Simulation summary

ωB97M-V/SMD//B3LYP-D4 run on aqueous cleavage of the Si-O bond of Si(CH(CH3)2)(OH)2-OSiH3 (a cluster model of a low-k film or a silane's monolayer) by HF, 3 further explicit waters, etchant at 1 mol/L, associative path (remark: this method missed its lab check) finished: product complex (PC) electronic energy relative to infinitely separated reactants = -48.0 kJ/mol